[PBE] Ge2CO6 (space group C222): formation energy = -1.22 eV per atom
[LDA] WTaSe4 (space group P-6m2) (remark: doubtful: it includes the strain energy of another functional's geometry): formation energy = -0.67 eV per atom
[LAK] TiNb3Ir8 (space group P-4m2) (remark: doubtful: it includes the strain energy of another functional's geometry): formation energy = -0.34 eV per atom
[vdW-DF-C09] CuZnSn2O6 (space group R3) (remark: doubtful: it includes the strain energy of another functional's geometry): formation energy = -1.41 eV per atom
[PBEsol] Mo6NiS8 (space group R-3): formation energy = -0.68 eV per atom
[PET-OMat-S (machine-learned potential)] HfZrNb3N5 (space group Imm2): formation energy = -1.30 eV per atom
[LDA] SbTaF8 (space group P2/m) (remark: doubtful: it includes the strain energy of another functional's geometry): formation energy = -2.93 eV per atom
[PBE+D3(BJ)] NbWS2Se2 (space group P-6m2): formation energy = -0.85 eV per atom
[PBE] KLiNb2O6 (space group R32): formation energy = -2.62 eV per atom
[PBEsol] Al3Sb2P (space group Cmc2_1): formation energy = -0.24 eV per atom
[PBE+U] AgFeGeO4 (space group P6_222): formation energy = -1.50 eV per atom
[MACE-MPA-0 (machine-learned potential)] Cd4SSeTe2 (space group R3m): formation energy = -0.53 eV per atom